{"formula": "amorphous-state HfF4", "case": "reaction Hf* + 4 F* + 3 SiI4(g) → Hf vacancy + HfFI3(g) + 3 SiFI3(g) at a top Hf atom (originally bonded to 6 F), 1.39 nm² cell", "xc": "rev-vdW-DF2//r2SCAN+rVV10", "remark": "r2SCAN+rVV10 missed its lab check on which materials etch; one site of one small amorphous model", "overall reaction energy per removed atom [eV]": 1.81}
{"formula": "crystalline Cu2O", "sg": "Pn-3m", "case": "etch reaction 1/2 Cu2O(s) + HCOOH(g) → Cu(HCOO)(g) + 0.5 H2O(g)", "xc": "RPBE//r2SCAN+rVV10", "remark": "only r2SCAN+rVV10 has a lab check's verdict", "overall reaction energy per removed atom [eV]": 1.69}
{"formula": "α-Al2O3(0001) slab with a fluorinated surface holding 15.3 F per nm²", "case": "reaction Al* + 3 F* + HI(g) → Al vacancy + AlF2I(g) + HF(g) at a top Al atom (originally bonded to 3 O and 3 F), 1.37 nm² cell", "xc": "rev-vdW-DF2//r2SCAN+rVV10", "remark": "r2SCAN+rVV10 missed its lab check on which materials etch", "overall reaction energy per removed atom [eV]": 4.35}
{"formula": "crystalline CoCl2", "sg": "R-3m", "case": "etch reaction CoCl2(s) + HBr(g) → CoClBr(g) + HCl(g)", "xc": "r2SCAN+rVV10", "overall reaction energy per removed atom [eV]": 2.17}
{"formula": "fluorinated β-phase Ga2O3(010) with 11.6 F per square nanometre", "case": "reaction Ga* + 3 F* + 2 H2(g) → Ga vacancy + GaH2F(g) + 2 HF(g) at a top Ga atom (originally bonded to 3 F and 2 O), 1.37 nm² cell", "xc": "RPBE//r2SCAN+rVV10", "remark": "r2SCAN+rVV10 missed its lab check on which materials etch; the surface is metastable, as it has a lower form", "overall reaction energy per removed atom [eV]": 3.05}
{"formula": "β-ZrF4(100) plus one ZrF4 formula unit", "case": "reaction Zr* + 4 F* + 4 Hhfac(g) → Zr(hfac)4(g) + 4 HF(g) at the added Zr atom (originally bonded to 6 F), 1.54 nm² cell", "xc": "ωB97M-V//r2SCAN+rVV10", "remark": "r2SCAN+rVV10 missed its lab check on which materials etch", "overall reaction energy per removed atom [eV]": 1.25}
{"formula": "β-ZrF4(100) plus one ZrF4 formula unit", "case": "reaction Zr* + 4 F* + 2 HNMe2(g) → ZrF2(NMe2)2(g) + 2 HF(g) at the added Zr atom (originally bonded to 6 F), 1.54 nm² cell", "xc": "RPBE//r2SCAN+rVV10", "remark": "r2SCAN+rVV10 missed its lab check on which materials etch", "overall reaction energy per removed atom [eV]": 2.28}
{"formula": "NiCl2(10-14)", "case": "reaction Ni* + 2 Cl* + 2 HCOOH(g) → Ni vacancy + Ni(HCOO)2(g) + 2 HCl(g) at a top Ni atom (originally bonded to 5 Cl), 1.44 nm² cell", "xc": "ωB97M-V//r2SCAN+rVV10", "remark": "r2SCAN+rVV10 missed its lab check on which materials etch; another spin state is close in energy", "overall reaction energy per removed atom [eV]": 3.78}
{"formula": "crystalline ZnF2", "sg": "P42/mnm", "case": "etch reaction ZnF2(s) + 2 pyridine(g) → ZnF2(py)2(g) (py = pyridine)", "xc": "HSE06-D3(BJ)//r2SCAN+rVV10", "remark": "only r2SCAN+rVV10 has a lab check's verdict", "overall reaction energy per removed atom [eV]": 0.54}
{"formula": "fluorinated m-ZrO2(-111), F areal density 18.0 × 10¹⁴ cm⁻²", "case": "reaction Zr* + 4 F* + 3 Hacac(g) → Zr vacancy + ZrF(acac)3(g) + 3 HF(g) at a top Zr atom (originally bonded to already come out onto the surface, 6.4 Å from its site, and has 6 F), in a rebuilt form of the surface, 1.33 nm² cell", "xc": "ωB97M-V//r2SCAN+rVV10", "remark": "r2SCAN+rVV10 missed its lab check on which materials etch; the surface has many rebuilt forms, and lower ones may exist; the surface is metastable, as it has a lower form", "overall reaction energy per removed atom [eV]": 2.12}
{"formula": "LaF3(0001)", "case": "reaction La* + 3 F* + 2 SiBr4(g) → La vacancy + LaFBr2(g) + 2 SiFBr3(g) at a top La atom (originally bonded to 9 F), 1.33 nm² cell", "xc": "ωB97M-V//r2SCAN+rVV10", "remark": "r2SCAN+rVV10 missed its lab check on which materials etch", "overall reaction energy per removed atom [eV]": 5.34}
{"formula": "InF3(01-12) slab", "case": "reaction In* + 3 F* + 2 C2H6(g) → In vacancy + InF(C2H5)2(g) + 2 HF(g) at a top In atom (originally bonded to 6 F), 1.17 nm² cell", "xc": "HSE06-D3(BJ)//r2SCAN+rVV10", "remark": "r2SCAN+rVV10 missed its lab check on which materials etch", "overall reaction energy per removed atom [eV]": 6.08}